Compound	Case	Functional	Remark	Result
step Rh(acac)3* → Rh(CH3C(O)CHC(CH2)O)(acac)2* + H* on the (211) face of rhodium precovered by 1.1 acetylacetonate adsorbates per nm²	1.78 nm² cell, acac: acetylacetonate	RPBE//rev-vdW-DF2	the barrier may be too high, as the path starts above the reactants' lowest state; the reactant is unbound in this method, so this means little	energy barrier for the surface reaction from the adsorbed initial state 2.03 eV
amorphous Ga-Zn-O with Ga:Zn = 5:1	O atom (neighbours Ga at 1.82 Å (which has 4 O), Ga at 1.86 Å (3 O), Zn at 1.95 Å (3 O); 2.93 Å from the defect) at an O vacancy (charge 0; the missing O was bonded to 3 Ga; nearest metals Ga at 1.4 Å, Ga at 1.6 Å, Ga at 2.6 Å, Ga at 3.3 Å and Ga at 3.3 Å)	LAK with a full core hole on r²SCAN geometries	such values missed their lab check; a learned potential made the glass; includes a lasting rearrangement of the glass	chemical shift of the O K absorption edge onset vs. the same atom with the defect absent -0.27 eV; shift in the center of gravity of the O K-edge absorption relative to the same atom without the defect 0.23 eV